formula  case  method  remark  result
bare W(110)  Hf(NO3)4 adsorbed on a full inhibitor layer of bis(dimethylamino)dimethylsilane (bound by SiMe2(NMe2)2 → SiC4H12N* + C2H6N*; 1.3 per nm²), 1.48 nm² cell  r²SCAN+rVV10  the adsorbed precursor is ionized, so this holds only at about one per cell  shortest distance from the molecule's O to an inhibitor's H 2.48 angstrom; h(Hf) of the precursor above the uppermost heavy atom of the unperturbed layer 3.0 angstrom; net charge of the adsorbed molecule by Bader charge analysis -0.53 e
bare molybdenum(110)  Mo(CO)6 adsorbed on a full inhibitor layer of aniline (bound by aniline → C6H6N* + ½ H2; 2.6 per nm²), in-plane cell area 1.54 nm²  r²SCAN+rVV10  -  shortest distance from the molecule's O to an inhibitor's H 2.33 angstrom; h(Mo) of the precursor above the uppermost heavy atom of the unperturbed layer 4.3 angstrom; net charge of the adsorbed molecule by Bader charge analysis -0.05 e
bare ruthenium(0001)  (cyclopentadienyl)trimethoxohafnium adsorbed on a full inhibitor layer of bis(dimethylamino)dimethylsilane (bound by SiMe2(NMe2)2 → SiC6H17N2* + ½ H2; 1.9 per nm²), in-plane cell area 1.57 nm²  r²SCAN+rVV10  -  shortest distance from the molecule's O to an inhibitor's H 2.47 angstrom; h(Hf) of the precursor above the uppermost heavy atom of the unperturbed layer 1.2 angstrom; net charge of the adsorbed molecule by Bader charge analysis -0.02 e